Compound & Symmetry & System & Method & Remark & Result \\
\hline
Cd₄Se₃Te & Pc, No. 7 & P-for-Se substitution (site 1 of 3), substitution level 1/12 & HSE06 hybrid DFT & doubtful: the k-mesh, or the interpolation on it, may be too coarse & calculated largest Eg near the Fermi energy 1.291 eV \\
La₆CO₅(010) surface & C2/m, No. 12 & 16.4 Å thin film & r2SCAN meta-GGA & - & surface energy σ 1.11 J m-2 \\
stibnite Sb₂S₃ & Pnma, No. 62 & Hg-for-Sb substitution (3-fold site), substitution level 1/16 & r2SCAN+D3(BJ) & - & length of lattice vector a 11.52 Å; cell length b 3.869 Å; unit-cell parameter c 11.00 Å; mean distance between the dopant and its 3 nearest neighbours 2.559 Å; volume change per atom -0.370 % \\
Cd2HgO3 & R-3m & - & DFT (PBEsol) & - & DOS within ~0.2 eV of EF 0.141 states/eV per atom; arithmetic mean of the Voigt and Reuss shear moduli 12.35 GPa; polycrystalline Young's modulus (Hill) 35.71 GPa; stiffness matrix element C11 131.5 GPa; stiffness matrix element C12 75.92 GPa; stiffness matrix element C13 94.13 GPa \\
CaMgGe(100) surface & Pnma, No. 62 & 7.4 Å thin film & optB86b-vdW & doubtful: it includes the strain energy of another functional's geometry & surface energy σ 0.98 J m-2 \\
Hg₂Zn₂S₃Se(010) surface & Cm, No. 8 & 8.0 Å thin film & WC & doubtful: it includes the strain energy of another functional's geometry & surface energy σ 0.36 J m-2 \\
Sc₄AgZn₅(110) surface & P4/mmm, No. 123 & 6.9 Å thin film & HSE06 hybrid DFT & - & vacuum work function 3.96 eV \\
MnCuSn₂S₆ & Pm, No. 6 & - & rev-vdW-DF2 & - & DOS within ~0.4 eV of EF 0.290 states/eV per atom; spin polarisation in the vicinity of the Fermi level 12.36 %; highest spin moment of any atom 3.816 μ_B; ΔE_mix vs. P21/m CuSnS₃ and P21/m MnSnS₃ -14.66 meV per atom \\
Hg₄ZnSeTe₄ & I-4, No. 82 & Ga-for-Hg substitution, substitution level 1/12 & r2SCAN meta-GGA & - & calculated HOMO-LUMO gap 0.000 eV \\
Mg₂FeRh₄Ge & P4/mmm, No. 123 & neutral Fe vacancy, 32-atom supercell & DFT (PBEsol) & - & DOS within ~0.4 eV of EF 0.438 states/eV per atom; spin polarisation in the vicinity of the Fermi level 9.42 %; M_tot per cell 13.03 μ_B; highest spin moment of any atom 3.282 μ_B \\
Hf6CN2 & P-31m & neutral C interstitial, 27-atom cell & r2SCAN+SOC & - & DOS within ~0.4 eV of EF 0.500 states/eV per atom \\
zinc blende HgTe & - & Se-for-Hg substitution, substitution level 1/16 & r2SCAN meta-GGA & - & length of lattice vector a 6.571 Å; mean distance between the dopant and its 4 nearest neighbours 2.985 Å; volume change per atom -0.124 % \\
Ti₄GaGe₇ & C2, No. 5 & neutral Ga vacancy, 48-atom supercell & r2SCAN meta-GGA & doubtful: the result may have an error that comes from the set-up or the analysis & average outward relaxation of the first-neighbor shell around the defect -0.065 Å \\
MgY4Rh5 & P4/mmm & neutral Y vacancy (14-fold site), 40-atom cell, from the pure elements & SevenNet-l3i5 (machine-learned potential) & - & defect formation energy 3.52 eV \\
SrSiO3 & Pm-3m & Cd substituting for Si, 1 in 8 & MS0 & - & M_tot per cell 2.002 μ_B; highest spin moment of any atom 0.439 μ_B \\
HfTiMn₄ & F-43m, No. 216 & Mo-for-Ti substitution, substitution level 1/4 & N12 & - & substitution energy E_sub 0.82 eV \\